1. R-3m SrZrN2(10-14) on P2/c ScTaO4(010): r2SCAN+rVV10 work of separation per unit area 1.40 J/m^2, shortest nearest-neighbor distance across the interface 2.16 Å, interfacial dipole energy -1.87 eV
2. Ti3InN(110) [Pm-3m] on Ir3Ge7(110) [Im-3m]: r2SCAN+rVV10 work of separation per unit area 3.91 J/m^2, shortest nearest-neighbor distance across the interface 2.52 Å, contact potential difference -1.31 eV
3. CrB(111) [Cmcm] on NaTmS2(0001) [R-3m]: r2SCAN+rVV10 shortest nearest-neighbor distance across the interface 2.62 Å, interfacial dipole energy 1.89 eV
4. P-3m1 TiS2(0001) on I4/mmm Ba2ZrS4(001): r2SCAN+rVV10 with HSE06 band edges valence band offset (TiS2 relative to Ba2ZrS4) 0.10 eV, conduction band offset (TiS2 relative to Ba2ZrS4) -0.64 eV
5. a-Ta2O5/GaN gate stack: dielectric-dependent PBE0 (remark: a learned potential made the glass) calculated band-gap energy of the gate insulator 5.679 eV
6. R-3m CsICl2(10-11) on Pa-3 RuTe2(110): r2SCAN+rVV10 work of separation per unit area 1.18 J/m^2, shortest nearest-neighbor distance across the interface 2.42 Å, interfacial dipole energy 0.98 eV
7. Ir(111) on a scheelite-type CaMoO4(112) substrate: r2SCAN+rVV10 (remark: this method failed a lab check: a work of adhesion's change between two substrates) interface separation energy 0.82 J/m^2, effective work of adhesion min(W_sep, 2γ_metal) 0.82 J/m^2, contact angle θ 136 °
8. VB(010) [Cmcm] on BaHfN2(001) [P4/nmm]: r2SCAN+rVV10 (remark: this method failed a lab check: work of separation) work of separation per unit area 1.96 J/m^2
9. Ta2C(0001) [P-3m1] on BaSi2O5(100) [Pnma]: r2SCAN+rVV10 (remark: this method failed a lab check: work of separation) work of separation per unit area 0.30 J/m^2
10. ScSi on Si(111), with segregated Pt: r2SCAN with HSE06 band edges (remark: this method failed its lab check) n-type SBH 0.55 eV, p-type SBH 0.57 eV
11. AlGaAs2(100) [P-4m2] [zincblende (110)] covered by AlInAs2(100) [P-4m2] [zincblende (110)]: r2SCAN+rVV10 with HSE06 band edges (remark: not checked against measurements) valence band offset (AlInAs2 relative to AlGaAs2) 0.15 eV, conduction band offset (AlInAs2 relative to AlGaAs2) -0.21 eV
12. FeNi3(100) [Pm-3m] on ZrO2(001) [P42/nmc]: r2SCAN+rVV10 shortest nearest-neighbor distance across the interface 1.97 Å, interfacial dipole energy 0.26 eV